hexagonal ordered Sn0.5Si0.5O2 (P63, hexagonal) was studied in r2SCAN, where its volume equals 19.2 Å³ per atom.
Within PBEsol, orthorhombic Ir2Si (010) (Pnma, orthorhombic) (t_film = 8.0 Å) is found to have a N(E) within ~0.2 eV of E_F of 0.826 states/eV per atom.
Within LDA, a substitutional Fe impurity at the Ir site in hexagonal Zr3Ti2Ir3 (P63/mcm, hexagonal) (Fe doping level: 8.33%) is found to have a N(E) within ~0.4 eV of E_F of 1.011 states/eV per atom.
Within r2SCAN, neutral Hf on the Ge site in tetragonal Hf2NbGe (P4/mmm, tetragonal) (32-atom simulation cell) is found to have a mean outward relaxation of the nearest neighbours around the defect of 0.067 Å and a maximum host-atom displacement of 0.124 Å.
Within r2SCAN, neutral Al on the Sc site (next to 8 Al) in orthorhombic Sc4AgAl3 (Pmmm, orthorhombic) (32-atom simulation cell) is found to have a mean outward relaxation of the nearest neighbours around the defect of -0.108 Å and a maximum host-atom displacement of 0.130 Å.
Within MVS, a substitutional Se impurity at the O site (site 1 of 2) in kotoite-type Mn3B2O6 (1 in every 24 substituted) (remark: not the ground state) is found to have a net spin magnetization integrated over the cell of 60 μ_B and a maximum atom-resolved spin moment of 4.611 μ_B.
tetragonal ZrW4Mo5 (101) (P4/mmm, tetragonal) (t_film = 12.4 Å) was studied in MACE-MPA-0 (machine-learned potential), where its specific surface energy equals 3.30 J m⁻².
Within LAK, Zn substituting for Co in B2 CoAl (Pm-3m) (1 in 16) is found to have a N(E) within ~0.4 eV of E_F of 0.406 states/eV per atom.